compound, space group, system, method, DOS near E_F (about ±0.2 eV) [states/eV per atom]
TaW3, Immm, "(010) surface, 9.0 Å film", r2SCAN+rVV10, 0.643